Simulation summary

According to TASK, C on Si's site with added H near the interface of nitrided SiO2 on the polar faces of 4H-SiC (0.7 Å into the 4H-SiC from interface 1, the Si face, (0001), of 4H-SiC against nitrided SiO2) (remark: one site in one model; one charge is only metastable; the passivant doesn't stay bonded at the defect; its depth differs with its charge; the same calculation in HSE06 missed its lab check) has a thermodynamic transition level ε(+2/+1) relative to the 4H-SiC valence band maximum of -2.01 eV.